First-principles data

formula & space group & functional & result & measured \\
\hline
monoclinic Sc₄CoTe & P2₁/m, no. 11 & r2SCAN & maximum local spin magnetic moment μ_spin within a sphere 0.30 Bohr magnetons & - \\
orthorhombic Ba₂RuO₃ & Immm, no. 71 & r2SCAN & maximum local spin magnetic moment μ_spin within a sphere 1.01 Bohr magnetons & - \\
La2VPt3Si4 & P-4m2 & r2SCAN & maximum local spin magnetic moment μ_spin within a sphere 1.93 Bohr magnetons & - \\
hexagonal Hf₃Co₂In₃ & P-62m, no. 189 & r2SCAN & maximum local spin magnetic moment μ_spin within a sphere 1.21 Bohr magnetons; average spin splitting within 1 eV below the valence band maximum 0.014 eV; mean spin-splitting energy over the first 1 eV of the unoccupied bands 0.014 eV; maximal spin polarization P of the charge current 0.0 %; energy by which the best altermagnetic configuration is favored over the best non-altermagnetic one 29 meV per magnetic atom & - \\
Ba2FeGe2O7 & P-421m & r²SCAN+U & maximum local spin magnetic moment μ_spin within a sphere 3.36 Bohr magnetons; average spin splitting within 1 eV below the valence band maximum 0.000 eV; mean spin-splitting energy over the first 1 eV of the unoccupied bands 0.00 eV & - \\
rhombohedral Gd₆WO₁₂ & R-3, no. 148 & r2SCAN & maximum local spin magnetic moment μ_spin within a sphere 6.83 Bohr magnetons & - \\
CaLa4Y15 & P4/mmm & r2SCAN & maximum local spin magnetic moment μ_spin within a sphere 0.72 Bohr magnetons & - \\
monoclinic K₃USn₂Te₆ & C2/m, no. 12 & r²SCAN+rVV10 & maximum local spin magnetic moment μ_spin within a sphere 1.80 Bohr magnetons & - \\
orthorhombic CaTi₂IrO₈ & Cmmm, no. 65 & r2SCAN & maximum local spin magnetic moment μ_spin within a sphere 0.89 Bohr magnetons & - \\
Ag2CuAlO4 & P2/m & r²SCAN+U & maximum local spin magnetic moment μ_spin within a sphere 0.94 Bohr magnetons & - \\
monoclinic Cm₂SBr₄ & C2/c, no. 15 & r²SCAN+rVV10 & maximum local spin magnetic moment μ_spin within a sphere 6.73 Bohr magnetons; energy by which the best altermagnetic configuration is favored over the best non-altermagnetic one -2.7 meV per magnetic atom & - \\
O3-sodium titanium disulfide & R-3m, no. 166 & r2SCAN & maximum local spin magnetic moment μ_spin within a sphere 0.77 Bohr magnetons & - \\
Sc5Co2In2Ga & P4/mbm & r2SCAN & maximum local spin magnetic moment μ_spin within a sphere 0.74 Bohr magnetons; average spin splitting within 1 eV below the valence band maximum 0.037 eV; mean spin-splitting energy over the first 1 eV of the unoccupied bands 0.025 eV; maximal spin polarization P of the charge current 13 %; energy by which the best altermagnetic configuration is favored over the best non-altermagnetic one -1.3 meV per magnetic atom & - \\
rhombohedral Tl₄La₃NpS₈ & R-3m, no. 166 & r²SCAN+rVV10 & maximum local spin magnetic moment μ_spin within a sphere 3.62 Bohr magnetons & - \\
trigonal VFe₃Si₂ & P-3m1, no. 164 & r2SCAN & maximum local spin magnetic moment μ_spin within a sphere 1.40 Bohr magnetons & - \\
Cu2Ru3O8 & C2/m & r²SCAN+U & maximum local spin magnetic moment μ_spin within a sphere 1.08 Bohr magnetons & - \\
tetragonal TaV₅Sn₂ & P-4m2, no. 115 & r2SCAN & maximum local spin magnetic moment μ_spin within a sphere 1.31 Bohr magnetons; average spin splitting within 1 eV below the valence band maximum 0.026 eV; mean spin-splitting energy over the first 1 eV of the unoccupied bands 0.036 eV; maximal spin polarization P of the charge current 6 %; energy by which the best altermagnetic configuration is favored over the best non-altermagnetic one -6.2 meV per magnetic atom & - \\
orthorhombic La₂YMnS₅ & Cmc2₁, no. 36 & r2SCAN & maximum local spin magnetic moment μ_spin within a sphere 3.96 Bohr magnetons; energy by which the best altermagnetic configuration is favored over the best non-altermagnetic one -57 meV per magnetic atom & - \\
MnZnGe & I4/mmm & r2SCAN & maximum local spin magnetic moment μ_spin within a sphere 3.29 Bohr magnetons; energy by which the best altermagnetic configuration is favored over the best non-altermagnetic one -108 meV per magnetic atom & - \\
rhombohedral CoO (cobaltous oxide) & R-3m, no. 166 & r²SCAN+U & maximum local spin magnetic moment μ_spin within a sphere 2.59 Bohr magnetons & CoO (NaCl type, Fm-3m): ordered moment = 3.8 μB (for Co, extrapolated to 0 K) \\
monoclinic Fe₂Rh₃Pt₄ & C2/m, no. 12 & r2SCAN & maximum local spin magnetic moment μ_spin within a sphere 3.44 Bohr magnetons & - \\
AgMg(SO4)2 & C2/m & r2SCAN & maximum local spin magnetic moment μ_spin within a sphere 0.46 Bohr magnetons & - \\
monoclinic Fe₅CoGe₆ & P2/m, no. 10 & r2SCAN & maximum local spin magnetic moment μ_spin within a sphere 2.39 Bohr magnetons & - \\
monoclinic Sr₂YMoO₆ & C2/m, no. 12 & r²SCAN+U & maximum local spin magnetic moment μ_spin within a sphere 0.52 Bohr magnetons & - \\